At the HSE06 level, Hf_Zr in Zr3Ag3S8 [R-3m] (1-in-6 replacement) (remark: doubtful: the cells may differ in a second way, such as a distortion that only some of them made, so their differences needn't come from the stated change) shows a density of states within about 0.4 eV of the Fermi level of 0.202 states/eV per atom.
At the PBEsol level, TiSiC2 [R3m] (remark: doubtful) shows a static dielectric constant of 21.0.
According to PBEsol, neutral V_Pt (8-fold site) in Mg5Pt3 [P-1] (32 atoms/cell) has a mean outward shift of the defect site's first shell of neighbours of 0.060 Å and a largest shift of a host atom of 0.152 Å.
According to vdW-DF3-opt2, AgCuSb [P4/nmm] has a volume of 18.8 Å³/atom.
According to vdW-DF3-opt1, Nb5Ge [Cmmm] (remark: doubtful: it includes the strain energy of another functional's geometry) has a formation energy of -0.17 eV/atom.
According to r²SCAN, Sc10Ag8SnSi [I4/mmm] has a volume of 20.0 Å³/atom.
At the SOGGA level, Zr2AuZn [P4/mmm] shows a density of states within about 0.4 eV of the Fermi level of 0.965 states/eV per atom.
According to HSE06+D3, a 2D slab of RhGaSe3 [P21/m] (2 monolayers) has a calculated smallest direct gap of 1.750 eV.
At the vdW-DF2 level, a sheet of Li2PdBr6 [P-31m] (2 layers) shows an electron affinity of 6.48 eV.
At the PBEsol level, a neutral Al vacancy in Mg3Pd4Al [I4/mmm] (32-atom cell, from the pure elements) shows a formation energy of 2.78 eV.
At the OFR2 level, Sc3InN2 [P63/mmc] shows a density of states within about 0.4 eV of the Fermi level of 0.327 states/eV per atom.
At the PET-MAD-S 1.6 (machine-learned potential) level, a neutral C vacancy (site 1 of 7) in Hf3Ta4C7 [P1] (42-atom cell, from the pure elements) shows a formation energy of 1.10 eV.
At the r2SCAN+rVV10 level, the CoCu2Al3 (11-20) surface [P3m1] (film thickness 6.8 Å) shows a net magnetic moment of 0.24 μB/atom.
According to PBEsol, NbAl4 [Cm] has a formation energy of -0.19 eV/atom.
According to r2SCAN+D3(BJ)-ATM+SOC, a neutral N vacancy (site 3 of 3) in ScHf4N5 [R-3m] (30-atom cell, from the pure elements) (remark: doubtful: it includes the strain energy of another functional's geometry) has a formation energy of 4.32 eV.
According to rVV10, As_S (site 3 of 5) in NbW3S5Te3 [P3m1] (1-in-15 replacement) (remark: doubtful) has a density of states within about 0.4 eV of the Fermi level of 0.459 states/eV per atom.
At the PET-OMAD-S (machine-learned potential) level, neutral W_Ru (site 2 of 8) in W3MoRu12 [Pmm2] (32-atom simulation cell, with respect to the elemental phases) shows a formation energy of 0.61 eV.
At the HSE12s level, the (010) surface of Au6Ag2In [C2/m] (8.3 Å film) (remark: doubtful) shows a density of states within about 0.2 eV of the Fermi level of 0.289 states/eV per atom.
According to PBEsol+D3(BJ), the (11-20) surface of BaSrTe2 [R3m] (11.7 Å film) has a calculated band gap of 2.02 eV.
According to PBEsol, Mn2Fe [C2/m] has a density of states within about 0.2 eV of the Fermi level of 1.130 states/eV per atom, a shear modulus (Hill average) of 172.5 GPa, a Young's modulus (Hill average) of 438.2 GPa, a Poisson's ratio (Hill average) of 0.270, a longitudinal speed of sound in a polycrystal of 7.777 km/s and a transverse speed of sound in a polycrystal of 4.365 km/s.
At the optB86b-vdW level, the LaNiSiN (100) surface [P4/nmm] (film thickness 7.6 Å) shows a density of states within about 0.2 eV of the Fermi level of 0.591 states/eV per atom.
According to PBEsol, neutral V_Sb (3-fold site) in Sr2Mg2Sb3 [P-1] (28 atoms/cell) (remark: doubtful: the moment doesn't fit the electron count, so bands are partly filled on this k-mesh) has a net spin moment of the cell of 0.789 μB and a largest spin moment on one atom of 0.108 μB.
At the r2SCAN+SOC level, the Y3Cu4Si2 (001) surface [C2/m] (film thickness 7.7 Å) shows a surface energy of 1.23 J/m2.
At the HISS level, the β-zirconium monosilicide (100) surface [Cmcm] (film thickness 9.3 Å) (remark: doubtful: it includes the strain energy of another functional's geometry) shows a surface energy of 2.62 J/m2.